compound & symmetry & functional & result \\
\hline
NbRhIrPt & Pmmm & r²SCAN & electronic density of states N(E$_{F}$) with SO coupling 0.65 per eV per atom; atomization energy per atom with SOC 6.42 eV atom⁻¹ \\
Zr5BiAs2 & I4/mcm & r²SCAN & electronic density of states N(E$_{F}$) with SO coupling 0.50 per eV per atom \\
Nb$_{3}$W$_{2}$Mo$_{4}$ & P-3m1 & r²SCAN & electronic density of states N(E$_{F}$) with SO coupling 0.45 per eV per atom \\
CaPtAu & Imma & r²SCAN & electronic density of states N(E$_{F}$) with SO coupling 0.28 per eV per atom \\
YSbSe & I4/mmm & r2SCAN+rVV10 & electronic density of states N(E$_{F}$) with SO coupling 0.08 per eV per atom \\
W$_{5}$Al & Cmmm & r²SCAN & electronic density of states N(E$_{F}$) with SO coupling 0.44 per eV per atom; atomization energy per atom with SOC 6.89 eV atom⁻¹ \\
Hf$_{2}$TiTaN & P4/mmm & r²SCAN & electronic density of states N(E$_{F}$) with SO coupling 0.56 per eV per atom; atomization energy per atom with SOC 6.57 eV atom⁻¹ \\
CsNa4Au3F12 & Im-3 & r²SCAN & electronic density of states N(E$_{F}$) with SO coupling 0.76 per eV per atom \\
BaPt$_{2}$O$_{4}$ & I4$_{1}$/a & r²SCAN & electronic density of states N(E$_{F}$) with SO coupling 0.50 per eV per atom \\
HfCo4Pd & F-43m & r²SCAN & electronic density of states N(E$_{F}$) with SO coupling 1.08 per eV per atom \\
Sr2SnGeN & P21/m & r2SCAN+rVV10 & electronic density of states N(E$_{F}$) with SO coupling 0.24 per eV per atom \\
AuRhTe2 & R-3m & r2SCAN+rVV10 & electronic density of states N(E$_{F}$) with SO coupling 0.19 per eV per atom \\
BiAuSe & P3m1 & r2SCAN+rVV10 & electronic density of states N(E$_{F}$) with SO coupling 0.31 per eV per atom \\
ScTiIrZn & F-43m & r²SCAN & electronic density of states N(E$_{F}$) with SO coupling 0.52 per eV per atom; atomization energy per atom with SOC 4.78 eV atom⁻¹ \\
Ta$_{5}$Te$_{8}$ & C2/m & r2SCAN+rVV10 & electronic density of states N(E$_{F}$) with SO coupling 0.40 per eV per atom \\
Sc$_{5}$Bi$_{2}$As & Pnma & r²SCAN & electronic density of states N(E$_{F}$) with SO coupling 0.71 per eV per atom \\
Ba$_{2}$AgAtO$_{6}$ & R-3 & r²SCAN & electronic density of states N(E$_{F}$) with SO coupling 0.20 per eV per atom \\
Na$_{2}$Sr$_{2}$Tl & I4/mmm & r²SCAN & electronic density of states N(E$_{F}$) with SO coupling 0.57 per eV per atom \\
Ba$_{2}$Ni$_{2}$Sn$_{2}$N & C2/m & r²SCAN & electronic density of states N(E$_{F}$) with SO coupling 0.43 per eV per atom \\
Ta2NiAl3 & R-3m & r²SCAN & electronic density of states N(E$_{F}$) with SO coupling 0.48 per eV per atom; atomization energy per atom with SOC 5.58 eV atom⁻¹ \\
TiPtZnAl & F-43m & r²SCAN & electronic density of states N(E$_{F}$) with SO coupling 0.45 per eV per atom; atomization energy per atom with SOC 4.40 eV atom⁻¹ \\
Ti$_{5}$Co$_{4}$Pt & P4/mmm & r²SCAN & electronic density of states N(E$_{F}$) with SO coupling 0.80 per eV per atom; atomization energy per atom with SOC 5.19 eV atom⁻¹ \\
Zr$_{2}$BiTe & P2$_{1}$/c & r2SCAN+rVV10 & electronic density of states N(E$_{F}$) with SO coupling 0.58 per eV per atom \\
MnAuZn$_{2}$ & F-43m & r²SCAN & electronic density of states N(E$_{F}$) with SO coupling 0.32 per eV per atom \\
WNi$_{3}$ & Pmmn & r²SCAN & electronic density of states N(E$_{F}$) with SO coupling 0.64 per eV per atom; atomization energy per atom with SOC 5.39 eV atom⁻¹ \\
MnZnSb & P2$_{1}$/m & r²SCAN & electronic density of states N(E$_{F}$) with SO coupling 0.40 per eV per atom \\
YMgPtCu & F-43m & r²SCAN & electronic density of states N(E$_{F}$) with SO coupling 0.54 per eV per atom; atomization energy per atom with SOC 4.34 eV atom⁻¹ \\
AgAuBr$_{3}$ & P-1 & r2SCAN+rVV10 & electronic density of states N(E$_{F}$) with SO coupling 0.23 per eV per atom \\
Ba$_{4}$ScPu$_{3}$O$_{12}$ & Im-3m & r²SCAN & electronic density of states N(E$_{F}$) with SO coupling 0.22 per eV per atom \\
HfCrAl$_{6}$ & P4/mmm & r²SCAN & electronic density of states N(E$_{F}$) with SO coupling 0.27 per eV per atom; atomization energy per atom with SOC 4.16 eV atom⁻¹ \\
MoOs$_{3}$ & P6$_{3}$/mmc & r²SCAN & electronic density of states N(E$_{F}$) with SO coupling 0.80 per eV per atom \\
Sc$_{3}$Zr$_{3}$RuTe$_{2}$ & P-62m & r²SCAN & electronic density of states N(E$_{F}$) with SO coupling 0.89 per eV per atom \\